[RPBE] GeO2 in #119 (remark: doubtful: it includes the strain energy of another functional's geometry): E_form = -1.48 eV per atom [experimental value: GeO2 (phase not stated): formation enthalpy = -580 kJ/mol (298 K)]